First-principles data

compound  symmetry  method  remark  result
ordered Ga0.75Al0.25N  No. 8  DFT (r2SCAN)  signs depend on the cell's orientation  electro-optic coefficient r33 -0.25 pm/V
LiSiBO4  No. 82  DFT (r2SCAN)  signs depend on the cell's orientation  electro-optic coefficient r41 0.03 pm/V
ordered Ba0.5Ca0.5Al2O4  No. 44  DFT (r2SCAN)  signs depend on the cell's orientation  electro-optic coefficient r33 -0.29 pm/V; electro-optic coefficient r23 -0.23 pm/V
ZnBeSi2N4  I-4  DFT (r2SCAN)  signs depend on the cell's orientation  electro-optic coefficient r13 -0.12 pm/V; electro-optic coefficient r41 -0.12 pm/V; electro-optic coefficient r63 -0.10 pm/V; electro-optic coefficient r51 -0.06 pm/V
AgCuAl2S4  No. 121  DFT (r2SCAN)  signs depend on the cell's orientation  electro-optic coefficient r63 -0.40 pm/V; electro-optic coefficient r41 0.08 pm/V
ordered Ga0.25Al0.75N  No. 6  DFT (r2SCAN)  signs depend on the cell's orientation  electro-optic coefficient r62 -0.38 pm/V; electro-optic coefficient r53 -0.37 pm/V; electro-optic coefficient r23 0.17 pm/V